| Formula | System | Functional | Remark | Algebraically smallest eigenvalue of P_ij, the elastic dipole tensor, in the +2 charge state with E_F at the valence-band edge (positive if the crystal expands) [eV] | Middle of the three eigenvalues of the elastic dipole P, charge state q = +2, Fermi level pinned at the VBM, P > 0 for expansion [eV] | P_max(q = +2, E_F = E_VBM), largest eigenvalue of the elastic dipole tensor (positive = expansion) [eV] |
|---|---|---|---|---|---|---|
| monoclinic HfO2 | (Ti_Hf + N_O) complex, ground-state configuration in each charge state | DD-r2SCAN | the supercell may bias an open shell's anisotropy; not checked against measurements | -7.5 | -4.0 | 0.9 |